LDA gives GeC<sub>3</sub> (space group No. 115) a Voigt–Reuss–Hill shear modulus of 258.4 GPa, a Young's modulus E in the Hill approximation of 593.9 GPa, a polycrystalline Poisson's ratio ν (Hill average) of 0.149, a polycrystalline longitudinal sound velocity of 10.71 km s⁻¹, a shear sound speed (polycrystalline) of 6.878 km s⁻¹ and a θ<sub>D</sub> from the mean sound velocity of 1113 K.
PET-MAD-S 1.6 (machine-learned potential) predicts that Hf2Ta3Si4 (space group P21/c) has a Voigt–Reuss–Hill shear modulus of 108.8 GPa, a Young's modulus E in the Hill approximation of 268.2 GPa, a polycrystalline Poisson's ratio ν (Hill average) of 0.232, a polycrystalline longitudinal sound velocity of 5.200 km s⁻¹, a shear sound speed (polycrystalline) of 3.072 km s⁻¹ and a θ<sub>D</sub> from the mean sound velocity of 400.5 K.
SevenNet-l3i5 (machine-learned potential) predicts that Sn<sub>2</sub>Al<sub>3</sub>RuSc<sub>3</sub> (space group No. 189) has a Voigt–Reuss–Hill shear modulus of 34.55 GPa, a Young's modulus E in the Hill approximation of 91.53 GPa, an elastic stiffness constant C<sub>11</sub> of 125.5 GPa, an elastic stiffness constant C<sub>12</sub> of 69.87 GPa, an elastic stiffness constant C<sub>13</sub> of 66.17 GPa and an elastic stiffness constant C<sub>33</sub> of 127.3 GPa.
EAM (force field) predicts that CoTa<sub>5</sub> (space group No. 12) has a Voigt–Reuss–Hill shear modulus of 54.44 GPa, a Young's modulus E in the Hill approximation of 147.2 GPa, a polycrystalline Poisson's ratio ν (Hill average) of 0.352, a polycrystalline longitudinal sound velocity of 3.876 km s⁻¹, a shear sound speed (polycrystalline) of 1.853 km s⁻¹ and a θ<sub>D</sub> from the mean sound velocity of 242.2 K.